Simulation summary

formula, space group, theory, remark, calculated smallest direct gap [eV]
Cs2SeS2, #36, SOGGA11, doubtful: it relaxed to a cell whose proportions differ from the given one's by over 8%, 1.431